Simulation summary

* Ti5O2 in C2/c: r2SCAN incompressibility 177 GPa
* Nb2CrB2 in P4/mbm: r2SCAN incompressibility 267 GPa
* NiCrO4·H2O in C2/c: r2SCAN+U incompressibility 47 GPa
* PbY2Te4 in P2/m: r2SCAN+rVV10 incompressibility 38 GPa